orthorhombic intermetallic Sr2Ag [Pnma] by r²SCAN+SOC -> volume 38.4 Å³/atom
cubic Ra2PbTeO6 [Fm-3m], (110) surface plane, 9.2 Å film by hybrid DFT (HSE06) -> calculated band gap 1.97 eV
tetragonal niobium sulfide (Nb5S2) [I4/mmm] by r²SCAN+rVV10 -> energy of formation -0.71 eV/atom
MnP-type palladium monogermanide [Pnma] by hybrid DFT (HSE06) -> density of states within about 0.2 eV of the Fermi level 0.197 states/eV per atom
rhombohedral intermetallic Ta2Nb5 [R-3m], (10-11) surface plane, 7.9 Å film by mBEEF -> density of states within about 0.2 eV of the Fermi level 1.246 states/eV per atom
monoclinic ordered Cd0.25Zn0.75O [Pm], neutral Zn vacancy (site 2 of 6), 32-atom cell by DFT (r2SCAN) (remark: doubtful: the moment doesn't fit the electron count, so bands are partly filled on this k-mesh) -> net spin moment of the cell 1.773 μB, largest spin moment on one atom 0.397 μB
monoclinic titanium vanadium tungsten silicide (TiV2WSi8) [P2], neutral Si vacancy (site 1 of 8), 36-atom cell, from the pure elements by DFT (PBEsol) -> defect formation energy 1.87 eV
tetragonal intermetallic Rh2NiAl3 [P4/mmm], (110) surface plane, 8.4 Å film by DFT (r2SCAN) -> mean distance to the nearest neighbour 2.485 Å, distance between the film's outermost nuclei 6.440 Å, shortest distance between two atoms 2.394 Å